## GaP (P6$_3$mc, no. 186), shear displacement by [0001] across the (10-10) plane, interlayer distance across the slip plane: 2.22 Å
r2SCAN results
Burgers vector magnitude of the slip: 6.338 Å

## CdS (P6$_3$mc, no. 186), 1/3[-12-10](10-10) slip, slip between atomic layers 2.32 Å apart, 3% compression along the plane normal, energies as enthalpies at fixed normal stress
r2SCAN results
Burgers vector magnitude of the slip: 4.164 Å

## InP (F-43m, no. 216), 1/6[11-2](111) slip, glide set, ε$_⊥$ = −3% (tension positive), work against the corresponding fixed normal stress included
r2SCAN results
Burgers vector magnitude of the slip: 2.412 Å